Calculated properties

melilite-type Sr2CoGe2O7 was studied in r2SCAN+U, where its average on-site harmonic force constant for strontium equals 98 N/m, its average on-site harmonic force constant for cobalt equals 219 N/m, its average on-site harmonic force constant for germanium equals 597 N/m and its average on-site harmonic force constant for oxygen equals 235 N/m.
BiPdSbO6 in P-31c was studied in DFT (r2SCAN), where its root-mean-square displacement of bismuth along the c axis at 298 K equals 0.075 Å, its root mean square atomic displacement (Bi, ⊥ c, 298 K) equals 0.077 Å, its root-mean-square displacement of palladium along the c axis at 298 K equals 0.068 Å, its root mean square atomic displacement (Pd, ⊥ c, 298 K) equals 0.054 Å, its root-mean-square displacement of antimony along the c axis at 298 K equals 0.072 Å and its root mean square atomic displacement (Sb, ⊥ c, 298 K) equals 0.057 Å.
Within DFT (r2SCAN), Mg4Ir2GeSi in P-6m2 is found to have a ρ(300 K) of 11.0 micro-ohm cm.
Within DFT (r2SCAN), Ba3MgGeN4 in Pnna (temperature: 300 K) is found to have a κ_L along a in a single 100 nm grain of 1.5 W/(m·K), an intragranular κ_lat along the b axis (grain size 100 nm) of 2.4 W/(m·K) and a lattice thermal conductivity along the c axis within a single 100 nm grain of 1.3 W/(m·K).
Hole carriers in wurtz-kesterite Cu2ZnSiS4 was studied in r2SCAN with spin–orbit coupling, where its thermoelectric power (TEP) at 900 K with doping of 1e+18 per cubic centimetre equals 779 uV/K, its thermoelectric power (TEP) at 900 K with doping of 1e+19 per cubic centimetre equals 581 uV/K, its thermoelectric power (TEP) at 900 K with doping of 1e+20 per cubic centimetre equals 384 uV/K and its thermoelectric power (TEP) at 900 K with doping of 1e+21 per cubic centimetre equals 196 uV/K.
Within DFT (r2SCAN), Ca2Zr3O8 in C2/m (temperature: 300 K) is found to have a wavenumber below which modes carry 50% of the heat in a polycrystal with 100 nm grains of 82 cm-1 and a wavenumber below which modes carry 90% of the heat in a polycrystal with 100 nm grains of 248 cm-1.
Within hybrid DFT (HSE06), KPrGeSe4 in P21 is found to have an electronic dielectric constant of 5.22, a real part of the refractive index of 2.28, a linear birefringence of 0.316, a reflectance R (hν < E_g) of 0.153 and a clamped-ion polarisability of 28.5 Å³ per formula unit.
Within DFT (r2SCAN), spinel NiCo2S4 is found to have a superconducting Tc (mu* = 0.10) of 0.36 K and a superconducting Tc (mu* = 0.16) of 0.00 K.
SiPN3 in P21 was studied in DFT (r2SCAN), where its calculated energy gap equals 4.92 eV.
Ag2MnF6 in P-3 was studied in r2SCAN+U and HSE06, where its vibrational frequency with the highest IR intensity equals 568 cm-1, its highest infrared intensity among the vibrational modes equals 1395 km/mol, its total IR intensity equals 2518 km/mol and its highest polar longitudinal optical phonon frequency equals 659 cm-1.
Within r2SCAN+U+rVV10, NiCo3O8 in R-3m (at 600 K) is found to have a κ_L along a in a single 100 nm grain of 53 W/(m·K), an intragranular κ_lat along the b axis (grain size 100 nm) of 53 W/(m·K) and a lattice thermal conductivity along the c axis within a single 100 nm grain of 1.8 W/(m·K).
Within DFT (r2SCAN), BaZn2(AsO4)2 in R-3 (at 300 K) is found to have a lattice thermal conductivity κ_L in the a direction of 2.7 W/(m·K), a b-direction phonon thermal conductivity k_ph of 2.7 W/(m·K) and a lattice thermal conductivity along the c axis of 1.4 W/(m·K).
Electrons in Ag3TaTe4 in P-43m was studied in HSE06 with spin–orbit coupling, where its thermoelectric power (TEP) at 600 K with doping of 1e+18 per cubic centimetre equals -697 uV/K, its thermoelectric power (TEP) at 600 K with doping of 1e+19 per cubic centimetre equals -499 uV/K, its thermoelectric power (TEP) at 600 K with doping of 1e+20 per cubic centimetre equals -301 uV/K and its thermoelectric power (TEP) at 600 K with doping of 1e+21 per cubic centimetre equals -108 uV/K.
Within r2SCAN+U and HSE06, spinel MnRh2O4 is found to have a vibrational frequency with the highest IR intensity of 514 cm-1, a highest infrared intensity among the vibrational modes of 2976 km/mol, a total IR intensity of 3723 km/mol and a highest polar longitudinal optical phonon frequency of 635 cm-1.
Within DFT (r2SCAN), LaBi5O9 in Cm is found to have a cell volume per atom of 17.1 Å^3/atom.
La2Ru2Zn3 in C2/m was studied in DFT (r2SCAN), where its superconducting energy gap equals 0.40 meV, its relative width of the superconducting gap distribution equals 85 %, its λ_L equals 91 nm, its SC coherence length (ξ) equals 100 nm, its renormalized Sommerfeld coefficient γ_0(1 + λ_ep) equals 16 mJ/(K² mol of formula units) and its density of states at the Fermi level for both spins equals 0.57 per eV per atom.